crystal; space group; functional; remark; result
PdNi3; I4/mmm; DFT-r2SCAN; -; "equilibrium crystal shape (ECS) elongation 1; Wulff shape flatness 1.01; mean surface energy of the equilibrium morphology 1.88 J/m2; formation energy of a 5 nm nanoparticle 0.220 eV/atom; sphericity of the Wulff shape 0.92"
LiRu9; P-6m2; DFT-r2SCAN; -; "equilibrium crystal shape (ECS) elongation 1; Wulff shape flatness 2.15; percentage area of the main crystallographic form in the equilibrium habit 48 %; mean surface energy of the equilibrium morphology 2.04 J/m2; formation energy of a 5 nm nanoparticle 0.312 eV/atom; sphericity of the Wulff shape 0.83"
Sc6Sb5Se; C2/m; r2SCAN+rVV10; -; "equilibrium crystal shape (ECS) elongation 1; Wulff shape flatness 1; mean surface energy of the equilibrium morphology 0.70 J/m2; formation energy of a 5 nm nanoparticle -1.096 eV/atom; sphericity of the Wulff shape 0.81"
Ta3IrBa3RbCsO13; Amm2; r2SCAN+rVV10; -; "equilibrium crystal shape (ECS) elongation 1; percentage area of the main crystallographic form in the equilibrium habit 73 %"
RbNaLi6Si8O20; C2/m; r2SCAN+rVV10; -; "equilibrium crystal shape (ECS) elongation 1.18; percentage area of the main crystallographic form in the equilibrium habit 65 %; sphericity of the Wulff shape 0.68"
NiZr3P2; Pnma; DFT-r2SCAN; -; "equilibrium crystal shape (ECS) elongation 1.04; Wulff shape flatness 1.07; percentage area of the main crystallographic form in the equilibrium habit 33 %; mean surface energy of the equilibrium morphology 1.82 J/m2; formation energy of a 5 nm nanoparticle -0.999 eV/atom; sphericity of the Wulff shape 0.94"
Al2Cd2Hf8N5; P-3m1; DFT-r2SCAN; -; "equilibrium crystal shape (ECS) elongation 1; Wulff shape flatness 1.32; percentage area of the main crystallographic form in the equilibrium habit 31 %; mean surface energy of the equilibrium morphology 1.56 J/m2; formation energy of a 5 nm nanoparticle -0.963 eV/atom; sphericity of the Wulff shape 0.91"
D023 Pd3Mn; I4/mmm; DFT-r2SCAN; -; "equilibrium crystal shape (ECS) elongation 1.01; Wulff shape flatness 1; mean surface energy of the equilibrium morphology 1.59 J/m2; formation energy of a 5 nm nanoparticle -0.175 eV/atom; sphericity of the Wulff shape 0.93"
TiHf3RbN5; R-3m; DFT-r2SCAN; -; "equilibrium crystal shape (ECS) elongation 1; Wulff shape flatness 4; percentage area of the main crystallographic form in the equilibrium habit 67 %; mean surface energy of the equilibrium morphology 0.78 J/m2; formation energy of a 5 nm nanoparticle -1.546 eV/atom; sphericity of the Wulff shape 0.64"
Nb4NiSe8; P63/mmc; DFT-r2SCAN; with most of the surface rearranged; "equilibrium crystal shape (ECS) elongation 1; Wulff shape flatness 2.15; percentage area of the main crystallographic form in the equilibrium habit 45 %; mean surface energy of the equilibrium morphology 0.63 J/m2; formation energy of a 5 nm nanoparticle -0.841 eV/atom; sphericity of the Wulff shape 0.85"
NaCaSn3GeAs4; Pm; r2SCAN+rVV10; -; "equilibrium crystal shape (ECS) elongation 1; Wulff shape flatness 1.25; mean surface energy of the equilibrium morphology 0.57 J/m2; formation energy of a 5 nm nanoparticle -0.331 eV/atom; sphericity of the Wulff shape 0.87"
Co7Tb2B3; P6/mmm; DFT-r2SCAN; -; "equilibrium crystal shape (ECS) elongation 1; Wulff shape flatness 1.07; mean surface energy of the equilibrium morphology 2.29 J/m2; formation energy of a 5 nm nanoparticle -0.122 eV/atom; sphericity of the Wulff shape 0.97"
ReNdBr; R-3m; rev-vdW-DF2; -; "equilibrium crystal shape (ECS) elongation 1; Wulff shape flatness 10.36; percentage area of the main crystallographic form in the equilibrium habit 84 %; mean surface energy of the equilibrium morphology 0.27 J/m2; sphericity of the Wulff shape 0.44"
ZnSc3N2; P63/mmc; DFT-r2SCAN; with most of the surface rearranged; "equilibrium crystal shape (ECS) elongation 1.25; Wulff shape flatness 1; mean surface energy of the equilibrium morphology 1.34 J/m2; formation energy of a 5 nm nanoparticle -1.334 eV/atom; sphericity of the Wulff shape 0.90"
Pt26Sc5Te10; I-4; DFT-r2SCAN; -; "equilibrium crystal shape (ECS) elongation 1; Wulff shape flatness 5.32; percentage area of the main crystallographic form in the equilibrium habit 75 %; mean surface energy of the equilibrium morphology 0.46 J/m2; formation energy of a 5 nm nanoparticle -0.605 eV/atom; sphericity of the Wulff shape 0.59"
Er3SiSe2; Immm; DFT-r2SCAN; -; "equilibrium crystal shape (ECS) elongation 1.02; Wulff shape flatness 1.08; percentage area of the main crystallographic form in the equilibrium habit 49 %; mean surface energy of the equilibrium morphology 0.75 J/m2; formation energy of a 5 nm nanoparticle -1.562 eV/atom; sphericity of the Wulff shape 0.83"
In2Sc2S; R-3m; r2SCAN+rVV10; -; "equilibrium crystal shape (ECS) elongation 1.08; Wulff shape flatness 1; percentage area of the main crystallographic form in the equilibrium habit 55 %; mean surface energy of the equilibrium morphology 0.89 J/m2; formation energy of a 5 nm nanoparticle -0.874 eV/atom; sphericity of the Wulff shape 0.89"
Zr6ON; R32; DFT-r2SCAN; -; "equilibrium crystal shape (ECS) elongation 1.02; Wulff shape flatness 1; mean surface energy of the equilibrium morphology 1.89 J/m2; formation energy of a 5 nm nanoparticle -1.008 eV/atom; sphericity of the Wulff shape 0.96"
2H-MoS2; -; r2SCAN+D4; -; "equilibrium crystal shape (ECS) elongation 1; Wulff shape flatness 8.75; percentage area of the main crystallographic form in the equilibrium habit 73 %; mean surface energy of the equilibrium morphology 0.42 J/m2"
Sc4TeS2; Cmcm; DFT-r2SCAN; -; "equilibrium crystal shape (ECS) elongation 1.17; Wulff shape flatness 1.06; percentage area of the main crystallographic form in the equilibrium habit 57 %; mean surface energy of the equilibrium morphology 0.79 J/m2; formation energy of a 5 nm nanoparticle -1.449 eV/atom; sphericity of the Wulff shape 0.88"
Co3ZrMgCaNaSi3; P4mm; r2SCAN+rVV10; -; "equilibrium crystal shape (ECS) elongation 1; Wulff shape flatness 5.67; percentage area of the main crystallographic form in the equilibrium habit 74 %; mean surface energy of the equilibrium morphology 0.65 J/m2; formation energy of a 5 nm nanoparticle -0.363 eV/atom; sphericity of the Wulff shape 0.59"
Zn4Ag3F12; Im-3; DFT-r2SCAN; -; "equilibrium crystal shape (ECS) elongation 1; Wulff shape flatness 1; mean surface energy of the equilibrium morphology 0.51 J/m2; formation energy of a 5 nm nanoparticle -2.023 eV/atom; sphericity of the Wulff shape 0.94"
InCa3TlTe4; P3m1; DFT-r2SCAN; -; equilibrium crystal shape (ECS) elongation 1
Al2Fe3Mn; Cmmm; DFT-r2SCAN; -; "equilibrium crystal shape (ECS) elongation 1.11; Wulff shape flatness 1.05; mean surface energy of the equilibrium morphology 1.92 J/m2; formation energy of a 5 nm nanoparticle 0.028 eV/atom; sphericity of the Wulff shape 0.94"
NiNbO4; C2/m; DFT-r2SCAN; -; "equilibrium crystal shape (ECS) elongation 1.02; Wulff shape flatness 1.11; percentage area of the main crystallographic form in the equilibrium habit 34 %; mean surface energy of the equilibrium morphology 0.79 J/m2; formation energy of a 5 nm nanoparticle -1.994 eV/atom; sphericity of the Wulff shape 0.87"
ZnMg3N; Pm-3m; r2SCAN+rVV10; -; "equilibrium crystal shape (ECS) elongation 1; Wulff shape flatness 1; percentage area of the main crystallographic form in the equilibrium habit 72 %; mean surface energy of the equilibrium morphology 1.04 J/m2; formation energy of a 5 nm nanoparticle -0.258 eV/atom"
alpha-Ga2O3; -; DFT-r2SCAN; -; "equilibrium crystal shape (ECS) elongation 1; Wulff shape flatness 1.15; mean surface energy of the equilibrium morphology 1.43 J/m2; formation energy of a 5 nm nanoparticle -1.959 eV/atom; sphericity of the Wulff shape 0.94"
ordered Cd0.5Zn0.5Se; P-4m2; r2SCAN+rVV10; -; "equilibrium crystal shape (ECS) elongation 1; Wulff shape flatness 1.02; percentage area of the main crystallographic form in the equilibrium habit 67 %; mean surface energy of the equilibrium morphology 0.50 J/m2; formation energy of a 5 nm nanoparticle -0.659 eV/atom; sphericity of the Wulff shape 0.91"
Sr2Pt(OH)2S2; P21/c; DFT-r2SCAN; -; equilibrium crystal shape (ECS) elongation 1.23
Zr2Sc2N3; C2/m; DFT-r2SCAN; -; "equilibrium crystal shape (ECS) elongation 1.14; Wulff shape flatness 1.01; percentage area of the main crystallographic form in the equilibrium habit 66 %; mean surface energy of the equilibrium morphology 1.51 J/m2; formation energy of a 5 nm nanoparticle -1.585 eV/atom; sphericity of the Wulff shape 0.82"
chalcopyrite InCuS2; -; r2SCAN+rVV10; -; "equilibrium crystal shape (ECS) elongation 1.19; Wulff shape flatness 1; percentage area of the main crystallographic form in the equilibrium habit 40 %; mean surface energy of the equilibrium morphology 0.69 J/m2; formation energy of a 5 nm nanoparticle -0.517 eV/atom; sphericity of the Wulff shape 0.93"
LaCu3O4; Pm-3n; DFT-r2SCAN; -; "equilibrium crystal shape (ECS) elongation 1; Wulff shape flatness 1; percentage area of the main crystallographic form in the equilibrium habit 100 %; mean surface energy of the equilibrium morphology 0.75 J/m2; formation energy of a 5 nm nanoparticle -1.507 eV/atom; sphericity of the Wulff shape 0.95"